First-principles data

amorphous In-Ga-Zn-O (In:Ga:Zn = 3:1:1), In atom (neighbours O at 2.10, 2.12, 2.22, 2.29 and 2.33 Å; H at 1.90 Å; nearest metal In at 3.25 Å; 1.9 Å from the defect) at interstitial H (charge -1; as H on metal; nearest metals In at 1.9 Å, In at 2.0 Å, Zn at 2.7 Å, Ga at 2.9 Å and In at 3.4 Å) by DFT (r2SCAN) (remark: such values missed their lab check, which had only other elements; a learned potential made the glass; usually not the lowest form at this charge) -> quadrupole coupling C_Q of ¹¹⁵In 289 MHz, field-gradient asymmetry η 0.66
amorphous In-Ga oxide (In:Ga = 1:2), In atom (bonded to 6 O at 2.07 to 2.54 Å), defect-free, quenched sample 6 by HSE06 on r²SCAN geometries (remark: such values missed their lab check, which had only other elements; a learned potential made the glass) -> quadrupole coupling C_Q of ¹¹⁵In 301 MHz
amorphous In-Ga-Zn-O (In:Ga:Zn = 3:2:1), In atom (bonded to 6 O and 1 H; to 6 O without the defect; 2.37 Å from the defect) at an O vacancy holding one H (charge -1; as H on metal; the missing O was bonded to 2 In and 1 Ga; nearest metals Ga at 1.7 Å, In at 1.8 Å, In at 2.2 Å, Ga at 3.1 Å and Ga at 3.4 Å) by DFT (r2SCAN) (remark: such values missed their lab check, which had only other elements; a learned potential made the glass; it may ionize in a larger cell; metals trap two of the electrons, and in HSE06 such forms are almost never as stable as charge +1) -> quadrupole coupling C_Q of ¹¹⁵In -299 MHz, field-gradient asymmetry η 0.82
amorphous In-Ga-Zn-O (In:Ga:Zn = 10:1:1), In atom (bonded to 6 O; 3.78 Å from the defect) at an O vacancy holding one H (charge -1; as H on metal; the missing O was bonded to 4 In; nearest metals In at 2.0 Å, In at 2.4 Å, Zn at 2.6 Å, In at 2.8 Å and In at 2.8 Å) by DFT (r2SCAN) (remark: such values missed their lab check, which had only other elements; a learned potential made the glass; it may ionize in a larger cell; metals trap two of the electrons, and in HSE06 such forms are almost never as stable as charge +1; includes a lasting rearrangement of the glass) -> quadrupole coupling C_Q of ¹¹⁵In 243 MHz, field-gradient asymmetry η 0.20
amorphous In-Ga-Zn-O (In:Ga:Zn = 4:1:1), In atom (neighbours O at 2.11, 2.14, 2.15, 2.27 and 2.35 Å; H at 1.93 Å; nearest metal In at 3.19 Å; 1.93 Å from the defect) at an O vacancy holding one H (charge +1; as H on metal; the missing O was bonded to 4 In; nearest metals In at 2.1 Å, In at 2.2 Å, In at 2.3 Å, In at 2.8 Å and In at 3.8 Å) by HSE06 on r²SCAN geometries (remark: such values missed their lab check, which had only other elements; a learned potential made the glass) -> quadrupole coupling C_Q of ¹¹⁵In 251 MHz, field-gradient asymmetry η 0.44
amorphous In-Ga-O with In:Ga = 2:1, In atom (bonded to 7 O; 3.62 Å from the defect) at interstitial H (charge -1; as H on metal; nearest metals In at 2.0 Å, In at 2.0 Å, Ga at 3.0 Å, Ga at 3.2 Å and In at 3.5 Å) by HSE06 on r²SCAN geometries (remark: such values missed their lab check, which had only other elements; a learned potential made the glass; usually not the lowest form at this charge; includes a lasting rearrangement of the glass) -> quadrupole coupling C_Q of ¹¹⁵In 116 MHz
amorphous In-Zn-O with In:Zn = 2:1, In atom (bonded to 5 O; 2.82 Å from the defect) at interstitial H (charge -1; as a hydroxyl; nearest metals Zn at 2.4 Å, Zn at 2.6 Å, In at 2.7 Å, In at 2.8 Å and In at 2.8 Å) by HSE06 on r²SCAN geometries (remark: such values missed their lab check, which had only other elements; a learned potential made the glass; it may ionize in a larger cell; metals trap two of the electrons, and in HSE06 such forms are almost never as stable as charge +1) -> quadrupole coupling C_Q of ¹¹⁵In -99 MHz
amorphous In-Ga-Zn-O (In:Ga:Zn = 1:2:1), In atom (bonded to 6 O at 2.04 to 2.41 Å), defect-free, quenched sample 8 by HSE06 on r²SCAN geometries (remark: such values missed their lab check, which had only other elements; a learned potential made the glass) -> quadrupole coupling C_Q of ¹¹⁵In -331 MHz
amorphous In-Ga-Zn oxide (In:Ga:Zn = 4:2:3), In atom (bonded to 6 O; 3.86 Å from the defect) at an O vacancy holding one H (charge -1; as H on metal; the missing O was bonded to 1 In, 1 Ga and 1 Zn; nearest metals Ga at 1.8 Å, Zn at 2.5 Å, In at 2.6 Å, Zn at 3.0 Å and In at 3.5 Å) by DFT (r2SCAN) (remark: such values missed their lab check, which had only other elements; a learned potential made the glass; it may ionize in a larger cell; metals trap two of the electrons, and in HSE06 such forms are almost never as stable as charge +1) -> quadrupole coupling C_Q of ¹¹⁵In 124 MHz, field-gradient asymmetry η 0.61
amorphous In-Ga-Zn-O (In:Ga:Zn = 5:1:3), In atom (bonded to 5 O; 2.73 Å from the defect) at an O vacancy holding two H (charge +2; as one H on metal and a hydroxyl; the missing O was bonded to 2 In and 2 Zn; nearest metals In at 1.9 Å, Zn at 2.1 Å, Zn at 2.2 Å, In at 2.6 Å and Zn at 3.7 Å) by LAK on r²SCAN geometries (remark: such values missed their lab check, which had only other elements; a learned potential made the glass) -> quadrupole coupling C_Q of ¹¹⁵In -180 MHz
amorphous In-Zn-O with In:Zn = 1:1, In atom (bonded to 5 O; to 6 O without the defect; 2.60 Å from the defect) at an O vacancy (charge +2; the missing O was bonded to 4 In; nearest metals In at 2.6 Å, In at 2.7 Å, In at 2.7 Å, In at 2.8 Å and Zn at 3.4 Å) by DFT (r2SCAN) (remark: such values missed their lab check, which had only other elements; a learned potential made the glass; includes a lasting rearrangement of the glass) -> quadrupole coupling C_Q of ¹¹⁵In -314 MHz, field-gradient asymmetry η 0.44
amorphous In-Ga-Zn-O (In:Ga:Zn = 2:1:1), In atom (bonded to 6 O; 2.68 Å from the defect) at an O vacancy holding two H (charge +2; as one H on metal and a hydroxyl; the missing O was bonded to 1 In, 2 Ga and 1 Zn; nearest metals Ga at 1.7 Å, Zn at 2.0 Å, In at 2.2 Å, Ga at 2.9 Å and In at 3.8 Å) by DFT (r2SCAN) (remark: such values missed their lab check, which had only other elements; a learned potential made the glass) -> quadrupole coupling C_Q of ¹¹⁵In -197 MHz, field-gradient asymmetry η 0.62
amorphous In2O3 (a-In2O3), In atom (bonded to 6 O; 2.61 Å from the defect) at interstitial H (charge -1; as a hydroxyl; nearest metals In at 2.5 Å, In at 2.6 Å, In at 2.7 Å, In at 2.9 Å and In at 3.0 Å) by DFT (r2SCAN) (remark: such values missed their lab check, which had only other elements; a learned potential made the glass; it may ionize in a larger cell; metals trap two of the electrons, and in HSE06 such forms are almost never as stable as charge +1) -> quadrupole coupling C_Q of ¹¹⁵In -138 MHz, field-gradient asymmetry η 0.89
amorphous In-Ga oxide (In:Ga = 3:1), In atom (neighbours O at 2.03, 2.10, 2.10, 2.20 and 2.34 Å; nearest metal Ga at 3.19 Å; 2.36 Å from the defect) at an O vacancy (charge +2; the missing O was bonded to 2 In and 2 Ga; nearest metals Ga at 2.2 Å, Ga at 2.3 Å, In at 2.3 Å, In at 2.4 Å and Ga at 3.6 Å) by HSE06 on r²SCAN geometries (remark: such values missed their lab check, which had only other elements; a learned potential made the glass) -> quadrupole coupling C_Q of ¹¹⁵In -270 MHz, field-gradient asymmetry η 0.65
amorphous InGaZnO4 quenched at 3 K/ps, In atom (bonded to 6 O; 2.13 Å from the defect) at an O vacancy (charge +2; the missing O was bonded to 1 In, 1 Ga and 1 Zn; nearest metals In at 2.1 Å, Ga at 2.4 Å, Zn at 2.7 Å, Ga at 3.6 Å and Ga at 3.7 Å) by HSE06 on r²SCAN geometries (remark: such values missed their lab check, which had only other elements; a learned potential made the glass; includes a lasting rearrangement of the glass) -> quadrupole coupling C_Q of ¹¹⁵In 151 MHz
amorphous In-Ga-Zn-O (In:Ga:Zn = 1:3:6), In atom (bonded to 5 O; 3.47 Å from the defect) at interstitial H (charge +1; as a hydroxyl; nearest metals Zn at 2.3 Å, Ga at 2.5 Å, Ga at 2.6 Å, Zn at 2.7 Å and Ga at 3.1 Å) by DFT (r2SCAN) (remark: such values missed their lab check, which had only other elements; a learned potential made the glass) -> quadrupole coupling C_Q of ¹¹⁵In 251 MHz, field-gradient asymmetry η 0.27
amorphous In-Zn-O with In:Zn = 1:5, In atom (bonded to 4 O; to 5 O without the defect; 2.40 Å from the defect) at an O vacancy holding one H (charge +1; as H on metal; the missing O was bonded to 2 In and 2 Zn; nearest metals Zn at 1.9 Å, In at 2.2 Å, In at 2.4 Å, Zn at 2.7 Å and Zn at 3.6 Å) by DFT (r2SCAN) (remark: such values missed their lab check, which had only other elements; a learned potential made the glass) -> quadrupole coupling C_Q of ¹¹⁵In -252 MHz, field-gradient asymmetry η 0.43
amorphous In-Ga-Zn-O (In:Ga:Zn = 2:3:1), In atom (bonded to 6 O; 2.77 Å from the defect) at interstitial H (charge -1; as a hydroxyl; nearest metals Ga at 2.5 Å, In at 2.7 Å, In at 2.8 Å, In at 3.0 Å and Ga at 3.0 Å) by HSE06 on r²SCAN geometries (remark: such values missed their lab check, which had only other elements; a learned potential made the glass; it may ionize in a larger cell; metals trap two of the electrons, and in HSE06 such forms are almost never as stable as charge +1) -> quadrupole coupling C_Q of ¹¹⁵In 289 MHz
amorphous In-Zn-O with In:Zn = 1:2, In atom (bonded to 4 O and 1 H; to 5 O without the defect; 1.84 Å from the defect) at an O vacancy holding two H (charge 0; as two H on metals; the missing O was bonded to 2 In and 1 Zn; nearest metals Zn at 1.8 Å, In at 1.9 Å, In at 2.4 Å, In at 3.1 Å and Zn at 3.6 Å) by HSE06 on r²SCAN geometries (remark: such values missed their lab check, which had only other elements; a learned potential made the glass) -> quadrupole coupling C_Q of ¹¹⁵In -208 MHz
amorphous In-Ga-O with In:Ga = 1:1, In atom (bonded to 5 O at 2.06 to 2.35 Å), defect-free, quenched sample 5 by HSE06 on r²SCAN geometries (remark: such values missed their lab check, which had only other elements; a learned potential made the glass) -> quadrupole coupling C_Q of ¹¹⁵In 148 MHz
amorphous In-Zn oxide (In:Zn = 5:1), In atom (bonded to 5 O; 3.43 Å from the defect) at an O vacancy holding one H (charge -1; as H on metal; the missing O was bonded to 3 In; nearest metals In at 1.8 Å, In at 2.1 Å, In at 2.4 Å, In at 3.4 Å and In at 3.6 Å) by DFT (r2SCAN) (remark: such values missed their lab check, which had only other elements; a learned potential made the glass; it may ionize in a larger cell; metals trap two of the electrons, and in HSE06 such forms are almost never as stable as charge +1) -> quadrupole coupling C_Q of ¹¹⁵In 230 MHz, field-gradient asymmetry η 0.35
amorphous In-Ga-Zn-O (In:Ga:Zn = 1:4:1), In atom (bonded to 6 O; 3.69 Å from the defect) at an O vacancy (charge 0; the missing O was bonded to 1 In, 2 Ga and 1 Zn; nearest metals Ga at 1.5 Å, Zn at 1.7 Å, Ga at 2.3 Å, In at 2.3 Å and Ga at 3.5 Å) by HSE06 on r²SCAN geometries (remark: such values missed their lab check, which had only other elements; a learned potential made the glass) -> quadrupole coupling C_Q of ¹¹⁵In -320 MHz
amorphous In-Ga-Zn-O (In:Ga:Zn = 5:1:6), In atom (bonded to 5 O; 3.09 Å from the defect) at interstitial H (charge +1; as a hydroxyl; nearest metals Ga at 2.4 Å, In at 2.6 Å, Zn at 2.9 Å, In at 3.1 Å and In at 3.2 Å) by HSE06 on r²SCAN geometries (remark: such values missed their lab check, which had only other elements; a learned potential made the glass) -> quadrupole coupling C_Q of ¹¹⁵In 222 MHz
amorphous In-Ga-Zn-O (In:Ga:Zn = 2:1:3), In atom (neighbours O at 2.09, 2.12, 2.17 and 2.19 Å; H at 1.80 Å; nearest metal In at 3.29 Å; 1.8 Å from the defect) at an O vacancy holding one H (charge -1; as H on metal; the missing O was bonded to 3 In and 1 Zn; nearest metals In at 2.0 Å, Zn at 2.4 Å, In at 2.4 Å, In at 2.5 Å and Zn at 2.9 Å) by HSE06 on r²SCAN geometries (remark: such values missed their lab check, which had only other elements; a learned potential made the glass; metals trap two of the electrons, and in HSE06 such forms are almost never as stable as charge +1; includes a lasting rearrangement of the glass) -> quadrupole coupling C_Q of ¹¹⁵In -338 MHz, field-gradient asymmetry η 0.63
amorphous In-Ga-Zn-O (In:Ga:Zn = 3:1:2), In atom (bonded to 5 O; 2.69 Å from the defect) at interstitial H (charge -1; as a hydroxyl; nearest metals Ga at 2.4 Å, Ga at 2.5 Å, In at 2.6 Å, In at 2.7 Å and Zn at 3.2 Å) by HSE06 on r²SCAN geometries (remark: such values missed their lab check, which had only other elements; a learned potential made the glass; it may ionize in a larger cell; metals trap two of the electrons, and in HSE06 such forms are almost never as stable as charge +1; the sign means little, as η is near 1) -> quadrupole coupling C_Q of ¹¹⁵In 216 MHz
amorphous In-Ga-O with In:Ga = 1:5, In atom (bonded to 6 O at 2.08 to 2.23 Å), defect-free, quenched sample 4 by DFT (r2SCAN) (remark: such values missed their lab check, which had only other elements; a learned potential made the glass) -> quadrupole coupling C_Q of ¹¹⁵In 156 MHz, field-gradient asymmetry η 0.76
amorphous In-Zn oxide (In:Zn = 1:3), In atom (bonded to 6 O at 2.10 to 2.30 Å), defect-free, quenched sample 5 by DFT (r2SCAN) (remark: such values missed their lab check, which had only other elements; a learned potential made the glass) -> quadrupole coupling C_Q of ¹¹⁵In 152 MHz, field-gradient asymmetry η 0.81
amorphous In-Ga-Zn oxide (In:Ga:Zn = 2:1:2), In atom (with a share of the trapped electrons; neighbours O at 2.19, 2.22, 2.40 and 2.44 Å; nearest metal Zn at 2.94 Å; 1.94 Å from the defect) at an O vacancy with one H 2.2 Å away (charge -1; as H on metal; the missing O was bonded to 1 In and 3 Zn; the metals nearest to the vacant site are Zn at 1.5 Å, In at 1.9 Å, Zn at 2.4 Å, Zn at 2.5 Å and Zn at 3.7 Å) by DFT (r2SCAN) (remark: such values missed their lab check, which had only other elements; a learned potential made the glass; metals trap two of the electrons, and in HSE06 such forms are almost never as stable as charge +1) -> quadrupole coupling C_Q of ¹¹⁵In -250 MHz, field-gradient asymmetry η 0.62